Simulation summary

## Ca3TmRh8 in R3m
linear response in r2SCAN results
EPC constant λ (r2SCAN, SOC-corrected where applicable): 0.86

## Bi2ZnB2O7 in Pba2
r2SCAN results
total magnetic moment per atom: 0.00 μB per atom

## CaRhIn in Pnma
r2SCAN results
r2SCAN square-wire resistivity ρ (w = 8 nm, T = 300 K, any SOC correction included): 25.7 μΩ cm
electron transport relaxation time τ_tr at 300 K (Drude model, r2SCAN, incl. any SOC correction): 13.8 fs
r2SCAN Ziman electron-phonon resistivity at 77 K, SOC-corrected where applicable: 3.62 μΩ cm
plasma frequency (r2SCAN, with any SOC correction): 4.37 eV
r2SCAN phonon-limited temperature coefficient of resistivity α at 300 K with any correction for spin-orbit coupling: 0.348 % per K
ρ_max/ρ_min over directions (r2SCAN, SOC-corrected where applicable): 1.44

## Zr3PbN in Cmcm
r2SCAN results
E_form: -1.01 eV per atom

## CuZn2AlSe4 in I-42m, temperature: 300, mass of: Se, mass: 127.6
Boltzmann equation in r2SCAN, with Se's mass set to 127.6 results
average lattice thermal conductivity at 300 K (BTE, r2SCAN) with the atomic mass of one element changed: 10.32 W m-1 K-1
phonon thermal conductivity κ_ph in the highest-κ direction at 300 K, from the Boltzmann equation with r2SCAN and a modified mass for one element: 10.79 W m-1 K-1
lattice thermal conductivity along the least conductive direction at 300 K (BTE, r2SCAN, one element's atomic mass modified): 10.08 W m-1 K-1
r2SCAN-BTE phonon thermal conductivity anisotropy factor (highest/lowest direction) at 300 K after changing the atomic mass of one element: 1.07
orientationally averaged lattice thermal conductivity κ_l at 300 K with monoisotopic elements and mass substitution on one species (Peierls–Boltzmann equation, r2SCAN): 10.58 W m-1 K-1
r²SCAN BTE mode-averaged phonon linewidth normalized by frequency at 300 K with mass substitution on one element: 1.16 %

## Zr2RhCu in P2_1/m
G0W0@r2SCAN results
excited-electron lifetime at 2 eV from one-shot GW: 4.96 fs
inelastic mean free path (IMFP) of 2 eV electrons from G₀W₀: 1.4 nm
inelastic mean free path (IMFP) of 5 eV electrons from G₀W₀: 0.5 nm
G0W0 hole lifetime at 2 eV: 7.0 fs
hot-hole inelastic mean free path λ_h at 2 eV from one-shot GW: 1.4 nm

## LaLu(PO4)2(100) surface in I-4m2
r2SCAN results
E_surf: 0.63 J/m²

## CaInBr3(010) surface in Cmcm
r2SCAN results
E_surf: 0.11 J/m²